At the r2SCAN+rVV10 level, rhombohedral BC₂N (space group R3m) shows a ΔEf of -0.46 eV/atom.
According to DFT (r2SCAN), hexagonal Zr₃Fe₃SiP₂ (space group P6̄2m) has a ΔEf of -0.95 eV/atom.